{"compound": "Ag₄OF", "space_group": "P2/m", "method": "SCAN", "remark": "doubtful: it includes the strain energy of another functional's geometry", "energy of mixing from Ag2F and Ag2O in the P-3m1 structure [meV/atom]": -14.85}